formula, symmetry, case, theory, remark, ¹¹B isotropic HFCC [MHz], b(¹¹B) (A∥ = a + 2b) [MHz]
cubic BN, F4̄3m, "interstitial H adjacent to a vacancy on the B sublattice, charge -1, spin 1/2, about Cs symmetry, nucleus: B with 4 N at 1.52 to 1.58 Å, 1.52 Å from the atom with the most spin", HSE06 hybrid DFT, in a test radical the isotropic part was over 25% off the all-electron value, -19.3, 2.64